DFT results

## LaCuPd$_2$S$_4$ (lanthanum copper palladium sulfide) (space group P4$_2$/mmc), (2 1 1) face
RPBE results
adsorption energy of O by RPBE: 0.79 eV
adsorption energy of CO by RPBE: -0.89 eV
adsorption energy of O less that of CO by RPBE: 1.68 eV

## (0 1 0)-oriented intermetallic LiV$_3$Cu$_3$ surface (space group Cmmm)
RPBE results
adsorption energy of O by RPBE: -0.16 eV
adsorption energy of CO by RPBE: -0.94 eV
adsorption energy of O less that of CO by RPBE: 0.78 eV

## Al$_3$Si (aluminum silicide) (space group Pm$\bar{3}$m), (1 1 1) face
RPBE results
adsorption energy of O by RPBE: -1.67 eV

## Ni$_4$Zn$_3$Ge (nickel zinc germanide) (space group Im$\bar{3}$m), (1 1 0) face
RPBE results
adsorption energy of O by RPBE: 0.59 eV
adsorption energy of CO by RPBE: -1.18 eV
adsorption energy of O less that of CO by RPBE: 1.77 eV

## Ni$_5$SnSi (nickel tin silicide) (space group P4/mmm), (0 0 1) face
RPBE results
adsorption energy of O by RPBE: -0.19 eV
adsorption energy of CO by RPBE: -1.84 eV
adsorption energy of O less that of CO by RPBE: 1.66 eV

## Cu$_{13}$NiO$_8$ (copper nickel oxide) (space group Cm), (0 0 1) face, slab: large
RPBE results
remark: relaxed again to a volume 11% larger than its try's
adsorption energy of O by RPBE: 2.21 eV
adsorption energy of OH by RPBE: 0.83 eV
adsorption energy of O less that of OH by RPBE: 1.38 eV

## (1 0 0)-oriented cubic spinel cadmium chromite surface
RPBE results
adsorption energy of O by RPBE: 0.70 eV
adsorption energy of CO by RPBE: -0.45 eV
adsorption energy of O less that of CO by RPBE: 1.15 eV

## BiIn$_2$Te$_4$ (bismuth indium telluride) (space group I4/m), (1 0 0) face
RPBE results
remark: relaxed again to an a axis 9% longer than its try's
adsorption energy of O by RPBE: 1.14 eV
adsorption energy of CO by RPBE: -0.05 eV
adsorption energy of O less that of CO by RPBE: 1.19 eV

## (0001)-oriented intermetallic NiRuPt$_4$ surface (space group P3m1), slab: large
RPBE results
adsorption energy of O by RPBE: 1.94 eV
adsorption energy of OH by RPBE: 1.20 eV
adsorption energy of O less that of OH by RPBE: 0.74 eV

## MgV10Cu7 (space group Amm2), (001) surface
RPBE results
adsorption energy of O by RPBE: -0.29 eV
adsorption energy of CO by RPBE: -0.80 eV
adsorption energy of O less that of CO by RPBE: 0.51 eV

## Ti2ZnN (space group Cmcm), (010) surface
RPBE results
adsorption energy of O by RPBE: -1.57 eV

## PrNiRhAs2 (space group P4/nmm), (112) surface
RPBE results
adsorption energy of O by RPBE: 0.49 eV
adsorption energy of CO by RPBE: -1.34 eV
adsorption energy of O less that of CO by RPBE: 1.84 eV